Computed values

GaAs, Pd incorporated on the Ga sublattice, charge 0, spin 3/2, about Td symmetry, nucleus: As with 4 Ga at 2.45 to 2.46 Å, 6.18 Å from the atom with the most spin, mean of 12 alike by DD-PBE0 on HSE06 geometries (remark: the ground state is unsure) -> quadrupole coupling constant e²qQ/h of ⁷⁵As 5.94 MHz, spin density integrated over the atom's Voronoi cell 0.033 electrons
4H-SiC [P63mc], As on Si's site next to vanadium (V, which isn't a vacancy) on Si's site, 4H polytype, charge 0, spin 1, on the hexagonal site of Si and the quasi-cubic site of Si, about Cs symmetry, nucleus: As with 4 C at 1.89 to 1.94 Å, part of the defect, 3.17 Å from the atom with the most spin by r2SCAN on HSE06 geometries -> quadrupole coupling constant e²qQ/h of ⁷⁵As -27.8 MHz, spin density integrated over the atom's Voronoi cell 0.017 electrons